Crystal	Space group	System	Theory	Remark	Result
non-crystalline InGaZnO4	-	O atom (bonded to 2 In and 2 Ga; to 1 In and 2 Ga without the defect; 3.28 Å from the defect) at interstitial H (charge +1; as a hydroxyl; nearest metals In at 2.6 Å, In at 2.7 Å, Ga at 3.0 Å, Ga at 3.0 Å and Zn at 3.4 Å)	HSE06 on r²SCAN geometries	such values missed their lab check; a learned potential made the glass	quadrupole coupling C_Q of ¹⁷O -2.91 MHz
the reaction Ti(NH)Br3* + H* → Ti(NH)Br2* + HBr* on N/Ti-terminated TiN(100)	-	-	harmonic transition-state theory on RPBE//rev-vdW-DF2	freeing the products takes more than this barrier; a reactant or product has no intact minimum	log10 of the forward rate constant in s⁻¹ (200 °C, per site at unit coverages) -5.4; log10 of the forward rate constant in s⁻¹ (300 °C, per site at unit coverages) -2.1; log10 of the forward rate constant in s⁻¹ (400 °C, per site at unit coverages) 0.3
SiC	F-43m	in tension along [100], other stresses relaxed	r²SCAN	-	Young's modulus (at small strain) 350 GPa
a-InGaZnO (In:Ga:Zn = 1:1:4)	-	O atom (neighbours Ga at 1.86 Å (which has 4 O), Zn at 1.93 Å (4 O), In at 2.28 Å (5 O), In at 2.63 Å (4 O); 2.73 Å from the defect) at an O vacancy (charge 0; the missing O was bonded to 2 In and 2 Zn; nearest metals In at 1.8 Å, In at 2.2 Å, Zn at 2.4 Å, Zn at 3.0 Å and Zn at 3.4 Å)	HSE06 ΔSCF on r²SCAN geometries	not checked against measurements; a learned potential made the glass; it may ionize in a larger cell	core-level O 1s binding-energy shift (relative to its element's mean in the defect-free film) 0.27 eV
alpha-quartz SiO2	P3221	As on Si's site next to F on O's site, charge +1, spin 1/2, about C1 symmetry, nucleus: As with 3 O at 1.69 to 1.72 Å, part of the defect and with the most spin	HSE	this charge is never the stable one	quadrupole coupling eQVzz/h of ⁷⁵As -34.3 MHz; field-gradient asymmetry η 0.89; net spin on the atom (in its Voronoi cell) 0.405 electrons; net s spin on the atom (in its PAW sphere) 0.143 electrons; net p spin on the atom (in its PAW sphere) 0.150 electrons; net d spin on the atom (in its PAW sphere) 0.008 electrons
Sn(NMe2)4 adsorbed on fluorinated β-Ga2O3(010), with 2.9 terminal F and 8.7 bridging F per nm²	-	non-dissociative adsorption, θ = 0.73 nm⁻²	r²SCAN+rVV10	the surface is metastable, as it has a lower form	shortest bond from adsorbate Sn to surface F 2.26 Å; shortest bond from adsorbate N to surface Ga 2.03 Å; largest change in Sn-N bond length on adsorption 0.151 Å; largest change in C-N bond length on adsorption 0.054 Å; largest change in C-H bond length on adsorption -0.013 Å
aqueous cleavage of the Si-O bond of Si(OH)3-OSi(OH)3 (a cluster model of SiO2) by water (helped by acetic acid)	-	3 extra explicit H2O, [etchant] = 1 M, associative pathway	ωB97M-V/SMD//B3LYP-D4	this method missed its lab check	Gibbs energy barrier at 25 °C (largest rise from the reactants or any minimum reached first) 84.5 kJ/mol; log10 of the Eyring rate per bond in s⁻¹ (25 °C, 1 mol/L of etchant) -2.0; log10 of the second-order Eyring rate constant per bond in L mol⁻¹ s⁻¹ (25 °C, dilute limit) -2.0
a-InGaZnO (In:Ga:Zn = 4:2:3)	-	O atom (bonded to 2 In and 1 Zn; 3.08 Å from the defect) at interstitial H (charge -1; as H on metal; nearest metals In at 1.8 Å, In at 2.0 Å, Ga at 2.8 Å, Zn at 3.3 Å and Zn at 3.4 Å)	HSE06 on r²SCAN geometries	such values missed their lab check; a learned potential made the glass; usually not the lowest form at this charge; includes a lasting rearrangement of the glass	quadrupole coupling C_Q of ¹⁷O 4.96 MHz
a-SiOCN (11 at.% H, Si40O40N18C10H14 supercell)	-	one He atom, energetically preferred site in one glass model, centered 2.91 Å from the nearest atom of the unperturbed network, closest approach He–H at 2.92 Å	PBE0-D3(BJ) on r²SCAN+rVV10 geometries	not checked against measurements; the glass is a bond-switching model	solution energy (from the free gas, negative if bound) -0.05 eV
SrTiO3 in its perovskite form	-	(001)-oriented film under -3% biaxial strain, space group I4cm, pseudocubic setting with a ≤ b	LDA	not checked against measurements; the cell is polar, so this may be a frozen ferroelectric's response; omits the quantum motion that keeps real SrTiO3 non-polar	ionic polarization from formal charges 17.0 μC/cm²
rock-salt MgO supercell with 4 of its 16 Mg atoms replaced by Be	-	single SQS, (111) film under -2% biaxial strain, space group P1, pseudocubic axes a ≤ b ≤ c	GGA-PBEsol	the same calculation in PBEsol on the r2SCAN+rVV10 structure missed its lab check; for one orientation of the dopants	optical permittivity along a 3.19; optical permittivity along b 3.18; optical permittivity along c 3.19
interstitial Mo in amorphous Ti47N33O20	-	largest interstitial voids as initial sites, relaxed, arithmetic mean over sites	RPBE on r²SCAN geometries	the same calculation in r2SCAN missed its lab check; a learned potential made the glass; the glass settled further at some sites; other atoms move most in some hops; single hops understate the barrier to diffusion	barrier of the easiest single hop 1.42 eV; solution energy at the easiest hop's saddle (against bulk Mo) 3.04 eV
bare Ru(0001)	-	bis(ethylcyclopentadienyl)ruthenium adsorbed on a full inhibitor layer of 1,3-dimethylimidazol-2-ylidene (bound by IMe → C5H7N2* + ½ H2; 3.8 per nm²), 1.57 nm² cell	r²SCAN+rVV10	-	shortest distance from the molecule's Ru to an inhibitor's H 3.04 Å; height of the precursor's Ru above the undisturbed layer's top heavy atom 2.9 Å; net Bader charge of the adsorbed molecule 0.00 e
amorphous SiO2 on β-Ga2O3(-201)	-	mean line of the regular Ga atoms inside the β-Ga2O3 in a stack	PBEsol on HSE06 geometries	one small model of the interface	standard deviation over atoms of the initial-state Ga 2p shift 0.15 eV
anatase TiO2:Al (2 Al replacing Ti, 1 O vacancy, 8-formula-unit cell)	-	energetically most favorable arrangement found, stress-free (P-1), referred to the ideal anatase cell with a ≤ b	r²SCAN+rVV10	this method missed its lab check; the anatase cell is partly reconstructed; a lower form of the anatase cell exists	soft-mode frequency along a 368 cm-1; soft-mode frequency along b 87 cm-1; soft-mode frequency along c 87 cm-1; soft-mode share of the ionic permittivity along a 0.15; soft-mode share of the ionic permittivity along b 0.15; soft-mode share of the ionic permittivity along c 0.13
interfacial Mo in the Rh(111)/Si3N4(0001) coincidence interface (beta polymorph of Si3N4)	-	1 solute per 1.56 nm², 25:3 surface unit cell match, twist angle 30°, Si3N4 strain 2% and 2%	r²SCAN	not checked against measurements; an idealized interface, with no sites tried inside the Si3N4; the host has moments that may be an artifact	free-surface segregation energy from a substitutional site in bulk Rh (negative if bound) (solute on the Rh fracture surface) -0.40 eV
SiH4* + Br* → SiH3* + HBr* on Si-terminated TaSi2(10-12)	-	-	r²SCAN+rVV10//rev-vdW-DF2	the same calculation in rev-vdW-DF2 missed its lab check; only an estimate, as no saddle converged	activation barrier from the separately adsorbed reactants 1.79 eV
H interstitial in amorphous In-Ga-O (In:Ga = 2:1)	-	Fermi level at the conduction band edge, relative to ½H2	HSE06 (relaxed in HSE06)	a learned potential made the glass; not checked against measurements; some of its traps are shallow in r2SCAN, and may ionise in a larger cell	standard deviation over sites of the formation energy (charge -1) 0.42 eV
the Σ3 (55-4)/(-1-18)[1-10] asymmetric tilt grain boundary in bcc Mo	-	-	r²SCAN	-	shortest Mo-Mo distance 2.49 Å
amorphous indium-gallium oxide (1:5 In:Ga)	-	O atom (neighbours Ga at 1.89 Å (which has 3 O), Ga at 2.03 Å (5 O), In at 2.29 Å (6 O); 2.49 Å from the defect) at an O vacancy (charge +1; the missing O was bonded to 3 Ga; nearest metals Ga at 1.6 Å, Ga at 1.8 Å, Ga at 2.1 Å, Ga at 3.2 Å and Ga at 3.9 Å)	LAK on r²SCAN geometries	a learned potential made the glass; this form is never the stable one in HSE06	net s spin on the atom (in its PAW sphere) 0.006 electrons; net p spin on the atom (in its PAW sphere) 0.079 electrons
Al2O3 layer on the (001) surface of silicon	-	Si atom (bonded to 4 Si at 2.34 to 2.41 Å; 1.7 Å into the Si from the interface) in a stack	r²SCAN ΔSCF on HSE06 geometries	atoms' shifts narrowly missed their lab check; one small model of the interface; the frozen core made Si's shifts 12% too large in test molecules	core-level Si 2p binding-energy shift (relative to the mean line inside the Si) -0.18 eV
the gas-phase abstraction SiH4 + H → SiH3 + H2	-	-	transition-state theory with Eckart tunneling on ωB97M-V//ωB97X-D3(BJ)	-	log10 of the reaction probability per collision (100 °C, high-pressure limit) -3.4; log10 of the reaction probability per collision (200 °C, high-pressure limit) -3.0; log10 of the reaction probability per collision (300 °C, high-pressure limit) -2.7; log10 of the reaction probability per collision (400 °C, high-pressure limit) -2.4
orthorhombic nickel monosilicide (NiSi)	#62	MnP-type cell with c > a > b, compressive load parallel to [100], lateral and shear stresses relaxed	GGA-PBEsol	not well converged with the k-mesh, so an early peak may not be real	true compressive stress (at 12% compressive strain) 30.5 GPa; true compressive stress (at 14% compressive strain) 37.2 GPa; true compressive stress (at 15% compressive strain) 40.1 GPa; true compressive stress (at 15.4% compressive strain) 40.9 GPa; true compressive stress (at 16% compressive strain) 39.7 GPa; true compressive stress (at 16.2% compressive strain) 38.1 GPa
Ti/W(100) (bcc) with one Ti adatom per cell	-	lateral cell area of 161 Å²	LAK + Boltzmann transport	the same calculation in r2SCAN missed its lab check; the bare face reconstructs in this cell	diffuseness 1 - p of electron scattering (share of drift momentum lost, 0 if specular) 0.599; added resistivity times thickness per surface of a thick film 13.73 μΩ cm nm; diffuse-scattering cross-section per defect 38.0 Å²; rise in resistivity times thickness over the clean surface's, scaled to one defect per nm² 8.70 μΩ cm nm